First-principles data

According to ωB97X-D3(BJ), the gas-phase abstraction ScCp2Cl + SiH3 → ScCp2 + SiH3Cl has a Sc-Cl distance (reacting bond in the first reactant) of 2.37 Å, a Sc-Cl Mayer bond order (reacting bond in the first reactant) of 1.00 and a Hirshfeld charge on the Sc in the first reactant of 0.44 e.